First-principles data

r²SCAN+SOC gives Ca2Au2MgZn3Ga2 [C2] a ΔEf of -0.5 eV per atom.